Simulation summary

r²SCAN run on ordered Hf0.5Zr1.5Ir (Pmc2_1) finished: interband ε2 (3 eV) = 15, interband ε2 (5 eV) = 13
r2SCAN+rVV10 run on C14H14Cl2N2OZn (P-1) finished: nearest neighbours (H–C) = 1.08 Å, nearest neighbours (N–C) = 1.29 Å, nearest neighbours (C–O) = 1.33 Å, nearest neighbours (C–C) = 1.38 Å, nearest neighbours (N–Zn) = 2.03 Å, nearest neighbours (Zn–Cl) = 2.20 Å